Simulation summary

[r2SCAN+rVV10] (111)-oriented polar orthorhombic Hf0.5Zr0.5O2 (space group Pca2_1) between short-circuited (0001)-oriented ruthenium electrodes, 6 cation planes thick, ordered alloy, hcp Ru strained to fit the film, abrupt single-domain model, polarization counted from cubic fluorite, with 1 O removed for each outermost cation at its top interface, polarized toward the top interface (remark: not checked against measurements): out-of-plane electric field E_z inside the film (negative if antiparallel to P) = -2.0 MV/cm
[r2SCAN+rVV10] a shorted capacitor of polar (Pca21) Hf0.5Zr0.5O2 (001) between W(110) electrodes, 8 cation planes thick, ordered alloy, bcc W strained to fit the film, abrupt single-domain model, polarization counted from cubic fluorite, with 1/6 O added for each outermost cation at its top interface, polarized toward the top interface (remark: not checked against measurements): out-of-plane electric field E_z inside the film (negative if antiparallel to P) = 1.5 MV/cm
[RPBE on r2SCAN+rVV10 geometries] a shorted capacitor of wurtzite Al0.67Sc0.33N (0001) between Al(111) electrodes, 8 cation planes thick, ordered alloy with zigzag chains of the rarer cation, fcc Al strained to fit the film, abrupt single-domain model, with 1 N removed and 1 O added for each outermost cation at its top interface, polarized away from the top interface (remark: not checked against measurements): out-of-plane electric field E_z inside the film (negative if antiparallel to P) = 2.6 MV/cm
[RPBE on r2SCAN+rVV10 geometries] a shorted capacitor of polar (Pca21) Hf0.5Zr0.5O2 (001) between Mo(110) electrodes, 8 cation planes thick, ordered alloy, bcc Mo strained to fit the film, abrupt single-domain model, polarization counted from cubic fluorite, with La in place of all the outermost cations and 1/2 O removed for each outermost cation at its top interface, polarized toward the top interface (remark: not checked against measurements): out-of-plane electric field E_z inside the film (negative if antiparallel to P) = -0.3 MV/cm
[LDA on r2SCAN+rVV10 geometries] T-phase (P4mm) KNbO3 (001) layer between two grounded Ag (001) contacts, 17 cation planes thick, ending in KO, fcc Ag strained to fit the film, abrupt single-domain model (remark: not checked against measurements; sensitive to the k-mesh; carriers spilled into the film in r2SCAN+rVV10, so barriers and fields reflect a pinned band edge, not the interface): out-of-plane electric field E_z inside the film (negative if antiparallel to P) = -2.0 MV/cm